Calculated properties

Compound, Space group, Case, Functional, Result
SbAs3Te6, P21/m, interstitial Na, "the study of a defect (r2SCAN+rVV10, against HSE06's band edges)", "defect's formation energy in mid-gap, under the growth that favours it 0.52 eV; interstitial's formation energy in mid-gap, from its element -1.33 eV"
rhombohedral MgHgSeS, R3m, nitrogen incorporated on the selenium sublattice, "the study of a defect (r2SCAN+rVV10, against HSE06's band edges)", "defect's formation energy in mid-gap, under the growth that favours it 3.30 eV"
rhombohedral MgB9N, R-3m, oxygen interstitial defect, "the study of a defect (r2SCAN, against HSE06's band edges)", "defect's formation energy in mid-gap, under the growth that favours it 3.04 eV; interstitial's formation energy in mid-gap, from its element -1.65 eV"
rhombohedral ZnBeS2, R3m, silver incorporated on the beryllium sublattice, "the study of a defect (r2SCAN, against HSE06's band edges, with one trapped carrier's self-interaction removed)", "defect's formation energy in mid-gap, under the growth that favours it -0.41 eV; defect's formation energy in mid-gap on its cheapest site, under the growth that favours it -0.41 eV"